crystal & symmetry & functional & result \\
\hline
SrAl$_{12}$ & I4/mmm & r2SCAN & Fermi-level DOS projected onto Sr 4d orbitals (per eV per Sr atom) 0.41; Fermi-level DOS projected onto Al 3p orbitals (per eV per Al atom) 0.27 \\
Zr$_{4}$C$_{2}$O & C2/m & r2SCAN & Fermi-level DOS projected onto Zr 4d orbitals (per eV per Zr atom) 0.51; Fermi-level DOS projected onto C 2p orbitals (per eV per C atom) 0.070; Fermi-level DOS projected onto O 2p orbitals (per eV per O atom) 0.058 \\
CaY$_{2}$ScBi$_{4}$ & P2/m & r2SCAN+rVV10 & Fermi-level DOS projected onto Ca 3d orbitals (per eV per Ca atom) 0.22; Fermi-level DOS projected onto Y 4d orbitals (per eV per Y atom) 0.20; Fermi-level DOS projected onto Sc 3d orbitals (per eV per Sc atom) 0.23; Fermi-level DOS projected onto Bi 6s orbitals (per eV per Bi atom) 0.003; Fermi-level DOS projected onto Bi 6p orbitals (per eV per Bi atom) 0.42 \\
CaZn$_{2}$Ga$_{6}$ & P4/mmm & r2SCAN & Fermi-level DOS projected onto Ca 3d orbitals (per eV per Ca atom) 0.47; Fermi-level DOS projected onto Zn 3d orbitals (per eV per Zn atom) 0.011; Fermi-level DOS projected onto Ga 4s orbitals (per eV per Ga atom) 0.13; Fermi-level DOS projected onto Ga 4p orbitals (per eV per Ga atom) 0.34 \\
Au$_{5}$Al$_{4}$ & Immm & r2SCAN & Fermi-level DOS projected onto Au 5d orbitals (per eV per Au atom) 0.059; Fermi-level DOS projected onto Al 3p orbitals (per eV per Al atom) 0.20 \\
VPd$_{6}$Ag$_{3}$ & P2$_{1}$/m & r2SCAN & Fermi-level DOS projected onto V 3d orbitals (per eV per V atom) 2.15; Fermi-level DOS projected onto Pd 4d orbitals (per eV per Pd atom) 0.53; Fermi-level DOS projected onto Ag 4d orbitals (per eV per Ag atom) 0.073 \\
Sr12Au5In & Immm & r2SCAN & Fermi-level DOS projected onto Sr 4d orbitals (per eV per Sr atom) 0.74; Fermi-level DOS projected onto Au 5d orbitals (per eV per Au atom) 0.034; Fermi-level DOS projected onto In 5s orbitals (per eV per In atom) 0.008; Fermi-level DOS projected onto In 5p orbitals (per eV per In atom) 1.32 \\
TmHg & Pm$\bar{3}$m & r2SCAN & Fermi-level DOS projected onto Tm 5d orbitals (per eV per Tm atom) 0.84; Fermi-level DOS projected onto Hg 5d orbitals (per eV per Hg atom) 0.031 \\
Ba$_{2}$UCd$_{2}$As$_{4}$ & C2/m & r2SCAN+rVV10 & Fermi-level DOS projected onto Ba 5d orbitals (per eV per Ba atom) 0.071; Fermi-level DOS projected onto U 6d orbitals (per eV per U atom) 0.10; Fermi-level DOS projected onto U 5f orbitals (per eV per U atom) 1.26; Fermi-level DOS projected onto Cd 4d orbitals (per eV per Cd atom) 0.002; Fermi-level DOS projected onto As 4s orbitals (per eV per As atom) 0.003; Fermi-level DOS projected onto As 4p orbitals (per eV per As atom) 0.066 \\
BaMgSn & P4/nmm & r2SCAN & Fermi-level DOS projected onto Ba 5d orbitals (per eV per Ba atom) 0.082; Fermi-level DOS projected onto Sn 5s orbitals (per eV per Sn atom) 0.001; Fermi-level DOS projected onto Sn 5p orbitals (per eV per Sn atom) 0.15 \\
NiTeF$_{2}$ & R$\bar{3}$m & r2SCAN+U+rVV10 & Fermi-level DOS projected onto Ni 3d orbitals (per eV per Ni atom) 0.002; Fermi-level DOS projected onto Te 5s orbitals (per eV per Te atom) 0.021; Fermi-level DOS projected onto Te 5p orbitals (per eV per Te atom) 0.87; Fermi-level DOS projected onto F 2p orbitals (per eV per F atom) 0.002 \\
SrCaAg10 & Pmmm & r2SCAN & Fermi-level DOS projected onto Sr 4d orbitals (per eV per Sr atom) 0.53; Fermi-level DOS projected onto Ca 3d orbitals (per eV per Ca atom) 0.38; Fermi-level DOS projected onto Ag 4d orbitals (per eV per Ag atom) 0.044 \\
Ti$_{2}$FeNi & P4/mmm & r2SCAN & Fermi-level DOS projected onto Ti 3d orbitals (per eV per Ti atom) 0.87; Fermi-level DOS projected onto Fe 3d orbitals (per eV per Fe atom) 0.41; Fermi-level DOS projected onto Ni 3d orbitals (per eV per Ni atom) 0.81 \\
CaPtSi$_{2}$ & Cmcm & r2SCAN & Fermi-level DOS projected onto Ca 3d orbitals (per eV per Ca atom) 0.30; Fermi-level DOS projected onto Pt 5d orbitals (per eV per Pt atom) 0.26; Fermi-level DOS projected onto Si 3p orbitals (per eV per Si atom) 0.33 \\
K$_{3}$Ce$_{3}$MgSe$_{8}$ & R$\bar{3}$m & r2SCAN+rVV10 & Fermi-level DOS projected onto Ce 5d orbitals (per eV per Ce atom) 0.007; Fermi-level DOS projected onto Ce 4f orbitals (per eV per Ce atom) 4.65; Fermi-level DOS projected onto Se 4p orbitals (per eV per Se atom) 0.005 \\
Ca$_{2}$Pd$_{2}$Ga$_{3}$ & C2/m & r2SCAN & Fermi-level DOS projected onto Ca 3d orbitals (per eV per Ca atom) 0.27; Fermi-level DOS projected onto Pd 4d orbitals (per eV per Pd atom) 0.15; Fermi-level DOS projected onto Ga 4s orbitals (per eV per Ga atom) 0.040; Fermi-level DOS projected onto Ga 4p orbitals (per eV per Ga atom) 0.40 \\
Ca$_{2}$Cu$_{7}$Ga & P$\bar{4}$m2 & r2SCAN & Fermi-level DOS projected onto Ca 3d orbitals (per eV per Ca atom) 0.38; Fermi-level DOS projected onto Cu 3d orbitals (per eV per Cu atom) 0.11; Fermi-level DOS projected onto Ga 4s orbitals (per eV per Ga atom) 0.072; Fermi-level DOS projected onto Ga 4p orbitals (per eV per Ga atom) 0.82 \\
Sc3Pd2Zn & P4/mmm & r2SCAN & Fermi-level DOS projected onto Sc 3d orbitals (per eV per Sc atom) 0.70; Fermi-level DOS projected onto Pd 4d orbitals (per eV per Pd atom) 0.17; Fermi-level DOS projected onto Zn 3d orbitals (per eV per Zn atom) 0.014 \\
TaNbPtAu & P4mm & r2SCAN & Fermi-level DOS projected onto Ta 5d orbitals (per eV per Ta atom) 1.09; Fermi-level DOS projected onto Nb 4d orbitals (per eV per Nb atom) 2.05; Fermi-level DOS projected onto Pt 5d orbitals (per eV per Pt atom) 0.30; Fermi-level DOS projected onto Au 5d orbitals (per eV per Au atom) 0.20 \\
MgRhPtIn & F$\bar{4}$3m & r2SCAN & Fermi-level DOS projected onto Rh 4d orbitals (per eV per Rh atom) 1.17; Fermi-level DOS projected onto Pt 5d orbitals (per eV per Pt atom) 0.46; Fermi-level DOS projected onto In 5s orbitals (per eV per In atom) 0.040; Fermi-level DOS projected onto In 5p orbitals (per eV per In atom) 0.46 \\
Ba$_{2}$Au$_{3}$Al$_{4}$Si & P$\bar{4}$m2 & r2SCAN & Fermi-level DOS projected onto Ba 5d orbitals (per eV per Ba atom) 0.68; Fermi-level DOS projected onto Au 5d orbitals (per eV per Au atom) 0.093; Fermi-level DOS projected onto Al 3p orbitals (per eV per Al atom) 0.53; Fermi-level DOS projected onto Si 3p orbitals (per eV per Si atom) 0.39 \\
Mg$_{2}$V$_{4}$O$_{9}$ & C2/c & r2SCAN+U & Fermi-level DOS projected onto V 3d orbitals (per eV per V atom) 0.39; Fermi-level DOS projected onto O 2p orbitals (per eV per O atom) 0.050 \\
LaIrAuSn$_{2}$ & P4/nmm & r2SCAN & Fermi-level DOS projected onto La 5d orbitals (per eV per La atom) 0.70; Fermi-level DOS projected onto La 4f orbitals (per eV per La atom) 0.11; Fermi-level DOS projected onto Ir 5d orbitals (per eV per Ir atom) 0.49; Fermi-level DOS projected onto Au 5d orbitals (per eV per Au atom) 0.094; Fermi-level DOS projected onto Sn 5s orbitals (per eV per Sn atom) 0.035; Fermi-level DOS projected onto Sn 5p orbitals (per eV per Sn atom) 0.39 \\
Zr$_{7}$Bi & Fm$\bar{3}$m & r2SCAN & Fermi-level DOS projected onto Zr 4d orbitals (per eV per Zr atom) 1.25; Fermi-level DOS projected onto Bi 6s orbitals (per eV per Bi atom) 0.029; Fermi-level DOS projected onto Bi 6p orbitals (per eV per Bi atom) 0.12 \\